First-principles data

Q: What does r²SCAN+rVV10 give for Fd-3m C(110) on Fm-3m HfO2(110)?
A: The shortest distance across is 1.48 Å.

Task: estimate the r²SCAN+rVV10 result for TmMg (100)/NbFeSb (100).
Answer: shortest distance across 2.35 Å and interface dipole -0.525 eV

Q: What does r²SCAN+rVV10 give for Pt (111)/tetragonal GeO2 (110), lattice match 3?
A: The shortest distance across is 2.08 Å and the interface dipole is -0.653 eV.

Task: estimate the r²SCAN+rVV10 result for AlB2-type YSi2 (10-11)/NaRhO2 (0001).
Answer: shortest distance across 2.86 Å and interface dipole 2.20 eV

Task: estimate the r²SCAN+rVV10 result for AlP (110)/trigonal SiO2 (10-10).
Answer: shortest distance across 1.74 Å

Task: estimate the r²SCAN+rVV10 result for Er2O2Se (0001)/Si (111), lattice match 2.
Answer: shortest distance across 1.74 Å

Task: estimate the r²SCAN+rVV10 result for Cmcm LaRh(010) on I4/m Ba2CaWO6(112).
Answer: shortest distance across 2.49 Å and interface dipole 0.394 eV

Q: What does r²SCAN+rVV10 give for hexagonal Co (0001)/TlInS2 (0001)?
A: The shortest distance across is 2.61 Å and the interface dipole is 1.28 eV.

Task: estimate the r²SCAN+rVV10 result for Ni3P (101)/CaSb2O6 (11-20).
Answer: shortest distance across 1.57 Å and interface dipole -0.871 eV

Task: estimate the r²SCAN+rVV10 result for TiSe2 (0001)/BaBiO3 (001).
Answer: shortest distance across 3.19 Å and interface dipole 2.10 eV

Q: What does r²SCAN+rVV10 give for Fm-3m Au(111) on Pbca ZnSb(010)?
A: The shortest distance across is 2.53 Å and the interface dipole is 0.708 eV.

Q: What does r²SCAN+rVV10 give for Ag (111)/B6P (0001)?
A: The shortest distance across is 2.19 Å and the interface dipole is -0.726 eV.